Crystal	System	Theory	Remark	Result
AlN(0001), with OH on three in four of the top Al atoms and H2O on the rest	Cl atom (no bond to the surface; accepting 3 H bonds from O) of reacted HCl (split into Cl (with no bond to the surface) and H (on O)), coverage 1.00 per nm²	HSE06 ΔSCF on r2SCAN+rVV10 geometries	its lab check passed, but had no case like this; the slab has an unscreened polarization field; the surface is metastable, as it has a lower form; the slab's own field lowers the top's lines by roughly 0.55 eV against the substrate's; other products may be lower	Cl 2p3/2 binding energy (referenced to the vacuum level of the adsorbate-free surface, calibrated to one measured line) 202.56 eV
pristine monoclinic HfO2(001)	Cl atom (bonded to Ta; Cl-Ta 2.33 Å) of intact adsorbed TaCl5, coverage = 0.95/nm2	r2SCAN ΔSCF on r2SCAN+rVV10 geometries	its lab check passed, but had no case like this; the surface is metastable, as it has a lower form; at best metastable, as a reacted form is lower	Cl 2p3/2 binding energy (referenced to the vacuum level of the adsorbate-free surface, calibrated to one measured line) 204.89 eV
hydroxylated (111) surface of bixbyite-type Y2O3 with a bridging OH coverage of 3.1 nm⁻²	Cl atom (bonded to 3 Y of the surface) of reacted HfCl4 (split into Cl3Hf (on O and Y) and Cl (on Y)), coverage = 0.52/nm2	PBEsol ΔSCF on r2SCAN+rVV10 geometries	its lab check passed, but had no case like this; other products may be lower	Cl 2p3/2 binding energy (referenced to the vacuum level of the adsorbate-free surface, calibrated to one measured line) 202.09 eV
hydroxyl-covered anatase TiO2(001) with a terminal OH density of 4.7 × 10¹⁴ cm⁻²	Cl atom (bonded to 2 F, and to O of the surface) of intact adsorbed ClF3, coverage = 0.78/nm2	PBEsol ΔSCF on r2SCAN+rVV10 geometries	its lab check passed, but had no case like this; the real surface's full reconstruction is left out; partly dissociated, with a bond stretched by over 18%; less sure, as electrons probably drifted into a level that the hole pulls down; functionals disagree widely	Cl 2p3/2 binding energy (referenced to the vacuum level of the adsorbate-free surface, calibrated to one measured line) 208.56 eV
uncovered (111) face of CoSi2 with a terminal silicon–cobalt–silicon trilayer	Cl atom (in Cl5W; bonded to W; Cl-W 2.37 Å) of reacted WCl6 (split into Cl5W (on Co and Si) and Cl (on Si)), coverage = 0.91/nm2	r2SCAN ΔSCF on r2SCAN+rVV10 geometries	its lab check passed, but had no case like this; other products may be lower; a charge-transfer final state, so the main line may lie higher	Cl 2p3/2 BE (vs. E_F, one-point calibration to experiment) 197.27 eV
clean (111) surface of iridium	Cl atom (in Cl4Mo; bonded to Mo) of the adsorbed product of the step MoCl5 → MoCl4* + Cl*, coverage = 0.98/nm2	RPBE ΔSCF on r2SCAN+rVV10 geometries	its lab check passed, but had no case like this; the product may have lower forms	Cl 2p3/2 BE (vs. E_F, one-point calibration to experiment) 197.88 eV
distorted cubic TaN(100) without adsorbates	Cl atom (bonded to Zr, and to Ta of the surface; one of 4 alike) of intact adsorbed ZrCl4, coverage = 0.65/nm2	PBEsol ΔSCF on r2SCAN+rVV10 geometries	its lab check passed, but had no case like this; the thin slab distorts; the surface is metastable, as it has a lower form; the slab is probably too thin, so it may be 0.4 eV off	Cl 2p3/2 BE (vs. E_F, one-point calibration to experiment) 199.62 eV
clean (110) surface of tantalum	Cl atom (bonded to 4 Ta of the surface) of reacted MoCl5 (split into Mo (on Ta) and 5 × Cl (on Ta)), coverage = 0.81/nm2	RPBE ΔSCF on r2SCAN+rVV10 geometries	its lab check passed, but had no case like this; other products may be lower	Cl 2p3/2 BE (vs. E_F, one-point calibration to experiment) 199.85 eV
clean In0.5Ga0.5As(110)	Cl atom (in Cl5Si2; bonded to Si; one of 5 alike) of reacted Si2Cl6 (split into Cl5Si2 (on As) and Cl (on Ga)), coverage = 0.69/nm2	HSE06 ΔSCF on r2SCAN+rVV10 geometries	its lab check passed, but had no case like this; the alloy is an ordered stand-in; other products may be lower	Cl 2p3/2 binding energy (referenced to the vacuum level of the adsorbate-free surface, calibrated to one measured line) 205.14 eV
bare GaN(10-10)	Cl atom (bonded to Ga of the surface) of reacted HCl (split into Cl (on Ga) and H (on N)), coverage 1.01 per nm²	PBEsol ΔSCF on r2SCAN+rVV10 geometries	its lab check passed, but had no case like this; other products may be lower	Cl 2p3/2 binding energy (referenced to the vacuum level of the adsorbate-free surface, calibrated to one measured line) 203.41 eV
bare β-Ga2O3(010)	Cl atom (bonded to Ga of the surface) of reacted AlCl3 (split into AlCl2 (on Ga and O) and Cl (on Ga)), coverage 0.73 per nm²	r2SCAN ΔSCF on r2SCAN+rVV10 geometries	its lab check passed, but had no case like this; the surface is metastable, as it has a lower form; other products may be lower	Cl 2p3/2 binding energy (referenced to the vacuum level of the adsorbate-free surface, calibrated to one measured line) 204.27 eV
NH2/H-terminated Si(100)-(2×1) (one of each per dimer, all NH2 on the same side of the dimer row)	Cl atom (bonded to Si; Cl-Si 2.11 Å; one of 3 alike) of intact adsorbed SiCl4, coverage = 0.85/nm2	PBEsol ΔSCF on r2SCAN+rVV10 geometries	its lab check passed, but had no case like this	Cl 2p3/2 binding energy (referenced to the vacuum level of the adsorbate-free surface, calibrated to one measured line) 203.60 eV
clean Ge(100)-p(2×2) surface with asymmetric dimers	Cl atom (in Cl5Si2; bonded to Si; Cl-Si 2.07 Å; one of 4 alike) of reacted Si2Cl6 (split into Cl5Si2 (on Ge) and Cl (on Ge)), coverage = 0.78/nm2	HSE06 ΔSCF on r2SCAN+rVV10 geometries	its lab check passed, but had no case like this; other products may be lower	Cl 2p3/2 binding energy (referenced to the vacuum level of the adsorbate-free surface, calibrated to one measured line) 204.47 eV
clean (111) surface of copper	Cl atom (in Cl3W; bonded to W; one of 3 alike) of the adsorbed product of the step WCl4* → WCl3* + Cl* (earlier: WCl5 dissociates at its bond to Cl), coverage = 1.14/nm2	r2SCAN ΔSCF on r2SCAN+rVV10 geometries	its lab check passed, but had no case like this; the product may have lower forms	Cl 2p3/2 BE (vs. E_F, one-point calibration to experiment) 198.66 eV
adsorbate-free β-Si3N4(10-10)	Cl atom (in Cl2Si; bonded to Si; one of 2 alike) of reacted SiCl4 (split into Cl2Si (on N) and 2 × Cl (on Si)), coverage = 0.76/nm2	r2SCAN ΔSCF on r2SCAN+rVV10 geometries	its lab check passed, but had no case like this; other products may be lower	Cl 2p3/2 binding energy (referenced to the vacuum level of the adsorbate-free surface, calibrated to one measured line) 205.70 eV
Ru(0001) with one hcp-bound O atom per four top-layer Ru atoms (2×2 periodicity)	Cl atom (bonded to Ge, and to Ru of the surface) of intact adsorbed GeCl4, coverage = 0.99/nm2	RPBE ΔSCF on r2SCAN+rVV10 geometries	its lab check passed, but had no case like this; at best metastable, as a reacted form is lower	Cl 2p3/2 BE (vs. E_F, one-point calibration to experiment) 199.49 eV
bare TiN(100)	Cl atom (bonded to Ti of the surface) of the adsorbed product of the step BCl3 → BCl2* + Cl*, coverage 0.86 per nm²	r2SCAN ΔSCF on r2SCAN+rVV10 geometries	its lab check passed, but had no case like this; the product may have lower forms	Cl 2p3/2 BE (vs. E_F, one-point calibration to experiment) 198.03 eV
clean (0001) surface of cobalt	Cl atom (bonded to Mo, and to 2 Co of the surface; one of 2 alike) of intact adsorbed MoOCl4, coverage = 1.19/nm2	r2SCAN ΔSCF on r2SCAN+rVV10 geometries	its lab check passed, but had no case like this; at best metastable, as a reacted form is lower	Cl 2p3/2 BE (vs. E_F, one-point calibration to experiment) 198.80 eV
C-type (bixbyite) In2O3(111) without adsorbates	Cl atom (bonded to Hf; one of 3 alike) of intact adsorbed HfCl4, coverage = 0.56/nm2	HSE06 ΔSCF on r2SCAN+rVV10 geometries	its lab check passed, but had no case like this; partly dissociated, with a bond stretched by over 18%; at best metastable, as a reacted form is lower	Cl 2p3/2 binding energy (referenced to the vacuum level of the adsorbate-free surface, calibrated to one measured line) 203.82 eV
Si0.5Ge0.5(100), with OH on each dimer's Si and H on its Ge, on alternate sides of the row	Cl atom (bonded to Ge of the surface) of reacted Cl2 (split into Cl (on Ge) and Cl (on Si)), coverage 0.82 per nm²	r2SCAN ΔSCF on r2SCAN+rVV10 geometries	one random arrangement of the alloy; other products may be lower	Cl 2p3/2 binding energy (referenced to the vacuum level of the adsorbate-free surface, calibrated to one measured line) 203.23 eV
clean (111) surface of platinum	Cl atom (in Cl4Ta; bonded to Ta, and to Pt of the surface; one of 2 alike) of the adsorbed product of the step TaCl5 → TaCl4* + Cl*, coverage = 0.94/nm2	RPBE ΔSCF on r2SCAN+rVV10 geometries	its lab check passed, but had no case like this; the program warned about the relaxation's electronic state; the product may have lower forms	Cl 2p3/2 BE (vs. E_F, one-point calibration to experiment) 198.00 eV
bare Al(111)	Cl atom (in Cl2HSi; bonded to Si) of reacted SiHCl3 (split into Cl2HSi (on Al) and Cl (on Al)), coverage 0.91 per nm²	r2SCAN ΔSCF on r2SCAN+rVV10 geometries	its lab check passed, but had no case like this; other products may be lower	Cl 2p3/2 BE (vs. E_F, one-point calibration to experiment) 199.32 eV
(0001)-oriented wurtzite-phase ZnO, surface-hydroxylated to 5.6 bridging OH groups/nm²	Cl atom (in ClHOSn; bonded to Sn) of the adsorbed product of the step O-SnCl3* + H2O → O-SnCl2(OH)* + HCl (earlier: SnCl4 binds at O-H and loses Cl as HCl), coverage = 0.92/nm2	HSE06 ΔSCF on r2SCAN+rVV10 geometries	its lab check passed, but had no case like this; the slab has an unscreened polarization field; the slab's own field lowers the top's lines by roughly 0.2 eV against the substrate's; the product may have lower forms; less sure, as electrons probably drifted into a level that the hole pulls down	Cl 2p3/2 binding energy (referenced to the vacuum level of the adsorbate-free surface, calibrated to one measured line) 202.31 eV
α-cristobalite SiO2(101) slab terminated by 2.4 Me3SiO and 2.4 OH groups per nm² of surface	Cl atom (bonded to Sn; Cl-Sn 2.34 Å) of intact adsorbed SnCl4, coverage = 0.61/nm2	HSE06 ΔSCF on r2SCAN+rVV10 geometries	its lab check passed, but had no case like this; one of several forms of this termination	Cl 2p3/2 binding energy (referenced to the vacuum level of the adsorbate-free surface, calibrated to one measured line) 204.05 eV
bare Au(111)	Cl atom (in ClH2Si; bonded to Si) of the adsorbed product of the step SiH2Cl2 → SiH2Cl* + Cl*, coverage 0.86 per nm²	r2SCAN ΔSCF on r2SCAN+rVV10 geometries	its lab check passed, but had no case like this; the real surface's full reconstruction is left out; the product may have lower forms	Cl 2p3/2 BE (vs. E_F, one-point calibration to experiment) 198.73 eV
bare a-Al2O3	Cl atom (bonded to Al, and to Al of the surface; Cl-Al 2.28 Å, Cl-surface Al 2.29 Å) of intact adsorbed AlCl3, coverage = 0.90/nm2	PBEsol ΔSCF on r2SCAN+rVV10 geometries	its lab check passed, but had no case like this; one small patch, and a learned potential made the glass; partly dissociated, with a bond stretched by over 18%; a bond of the surface opens	Cl 2p3/2 binding energy (referenced to the vacuum level of the adsorbate-free surface, calibrated to one measured line) 205.91 eV
a-SiO2 on a-InGaZnO4	added Cl atom (bonded to 1 Zn at 2.38 Å, 1 Ga at 2.39 Å and 1 In at 2.49 Å; 3.3 Å into the amorphous InGaZnO4 from the interface) at an O vacancy with added Cl (charge +1; 3.3 Å into the amorphous InGaZnO4 from the interface) in a stack	HSE06 ΔSCF	atoms' shifts narrowly missed their lab check; one small model of the interface; includes a wider rearrangement of the stack	Cl 2p3/2 core-electron binding energy (CEBE) relative to E_v of amorphous InGaZnO4, after one-point calibration to experiment 197.07 eV